DFT results

NaYSeTe (space group I212121), -0.8% biaxial strain in the (001) plane / PET-MAD-S 1.6 (machine-learned potential) / strain energy Es: 0.803 meV per atom / average in-plane stress (tensile positive): -0.471 GPa
AlVO₄ (space group F4̄3m, cubic), biaxially strained by +1% in the (001) plane / MS2 / strain energy Es: 0.895 meV per atom / average in-plane stress (tensile positive): 0.718 GPa
Sn₆Si₃Ge (space group R3m, rhombohedral), under uniaxial strain of +1% in the [112̄0] direction, other dimensions fixed / r2SCAN / strain energy Es: 0.845 meV per atom / longitudinal stress in uniaxial tension (+) or compression (−): 0.974 GPa
Ba₂Bi₂O₂S₃ (space group C2/m, monoclinic), (100) biaxial strain, ε∥ = -2.25%, ε⊥ = 0 / CHGNet 0.3.0 (machine-learned potential) / strain energy Es: 3.632 meV per atom / average in-plane stress (tensile positive): -1.171 GPa
WSSe (space group R3m, rhombohedral), (0001) biaxial strain, ε∥ = +1.5%, ε⊥ = 0 / LDA / strain energy Es: 6.863 meV per atom / average in-plane stress (tensile positive): 4.079 GPa
AlB₃N₄ (space group P4̄m2, tetragonal), biaxially strained by +3.6% in the (001) plane / PBEsol / strain energy Es: 34.80 meV per atom / average in-plane stress (tensile positive): 21.31 GPa
HfTiRuPtSb₂ (space group Cc, monoclinic), under uniaxial strain of +2.4% in the [010] direction, other dimensions fixed / r2SCAN / strain energy Es: 8.517 meV per atom / longitudinal stress in uniaxial tension (+) or compression (−): 5.508 GPa
Ba₂Ag₂S₂Se (space group C2/m, monoclinic), (001) biaxial strain, ε∥ = +3%, ε⊥ = 0 / LDA / strain energy Es: 18.41 meV per atom / average in-plane stress (tensile positive): 3.384 GPa
InAlP₂ (space group P4̄m2, tetragonal), biaxially strained by +1% in the (001) plane / PBEsol / strain energy Es: 1.444 meV per atom / average in-plane stress (tensile positive): 1.024 GPa
TiAg (space group Pmma, orthorhombic), biaxially strained by +2.4% in the (010) plane / r2SCAN (remark: doubtful) / strain energy Es: 9.905 meV per atom
LuSc3S4F4 (space group I4mm), +2.25% biaxial strain in the (110) plane / SevenNet-0+D3(BJ) (machine-learned potential) / strain energy Es: 6.898 meV per atom / average in-plane stress (tensile positive): 3.338 GPa
K₄IBrCl₂F₄ (space group Amm2, orthorhombic), biaxially strained by -1.5% in the (001) plane / PBEsol / strain energy Es: 1.126 meV per atom / average in-plane stress (tensile positive): -0.456 GPa